DFT results

orthorhombic Y2PdSi (Amm2) by DFT-PBEsol -> Poisson's ratio (Voigt–Reuss–Hill average) 0.314, longitudinal wave speed c_L in a polycrystal 4.821 km/s, shear sound speed (polycrystalline) 2.510 km/s, θ_D^el 299.4 K
CuHf2Sb3 (P-4m2) by hybrid DFT (HSE06) -> lowest q = 0 optical phonon frequency ν_opt (minus sign if imaginary) 61.40 cm-1